First-principles data

When Zr substituting for La (next to 4 Ag, 6 La and 4 Zn) in La4AgZn3 (P4/mmm) (site fraction 1/16) is calculated with DFT-PBEsol, the density of states within about 0.4 eV of the Fermi level is 0.956 states/eV per atom.
We ran LAK on PtS (Fm-3m) and found that its density of states within about 0.4 eV of the Fermi level is 0.457 states/eV per atom.
When Bi substituting for Zr in Zr3O (R-3c) (site fraction 1/24) is calculated with DFT-PBEsol, the density of states within about 0.4 eV of the Fermi level is 0.665 states/eV per atom.
We ran DFT-r2SCAN on Pt substituting for Cu in Nb4CuSi (P4/mcc) (site fraction 1/4) and found that its density of states within about 0.4 eV of the Fermi level is 0.816 states/eV per atom.